First-principles data

SrPbHfTiO6 (space group I-4, No. 82) / PBE+U (remark: doubtful: it includes the strain energy of another functional's geometry) / ΔE_mix vs. I4/m Sr2HfTiO6 and I4/m Pb2HfTiO6 -0.625 meV per atom